DFT (PBE) gives a neutral O interstitial in BaCd2CSe in P3m1 (under -1% of biaxial strain in the (0001) plane (on the ordered crystal's own axes), 30-atom cell, from the pure elements) a ΔE_f of -2.81 eV.
PBE+D3(BJ) predicts that Mo4S3Se2Te3 in #8 has a lattice parameter a of 26.51 Å, a cell length b of 3.308 Å and a unit-cell edge length c of 5.679 Å.
Measurements on NbLiO3 (trigonal, R3c) find a band gap of 4.0 eV. HSE06@PBE predicts that NbLiO3 in #12 has a computed VBM–CBM gap of 5.55 eV.
DFT (LDA) predicts that W2NbC2N in #156 has a lattice parameter a of 2.902 Å and a unit-cell edge length c of 8.499 Å.
revPBE+D3(BJ) gives Li_C^× in LiC in #71 (supercell size: 32 atoms) a computed largest energy gap near the Fermi level of 1.268 eV and a computed ε(lowest unoccupied) − ε(highest occupied) of 0.380 eV.
DFT (LDA) gives LiFe6Si2Ge2 in R3m (remark: doubtful: it includes the strain energy of another functional's geometry) a mixing energy relative to LiFe6Ge4 and LiFe6Si4 in the R-3m structure of 8.973 meV/atom.
DFT (r2SCAN) predicts that ZrWO5 in Pm has a volume per atom of 13.6 A^3/atom.
PBEsol+D3 gives ZnHgTe2 in #160 a computed ε(lowest unoccupied) − ε(highest occupied) of 0.000 eV.
PBE+D3(BJ) gives Bi4Sb2Te9 in #12 an E_form of -0.19 eV per atom.
DFT (PBE) gives the (001) surface of GaAl2 in I4/mmm (11.7 Å film) a γ_surf of 0.92 J/m^2.
DFT (PBE) predicts that an atomically thin sheet of Sn3S2Se3Te has an IP of 5.40 eV.
Experimentally, HfO2 (amorphous) has a band gap of 5.7 eV (electron energy loss spectroscopy). LAK gives HfO2 in #137 a computed VBM–CBM gap of 5.44 eV.
PBE0@PBE gives CaSO4 in #216 a computed VBM–CBM gap of 7.44 eV.
DFT (LDA) gives an atomically thin sheet of α-GeS (4 layers thick) a cleaving energy of 0.58 J/m^2.
DFT (PBE) gives the (11-20) surface of Mg4TeSe3 in R3m (10.8 Å film) an IP of 5.67 eV.
SevenNet-l3i5 (machine-learned potential) predicts that the Ga2Ge2O7(0 0 1) surface in #15 (9.3-Å-thick slab) has a γ_surf of 0.84 J/m^2.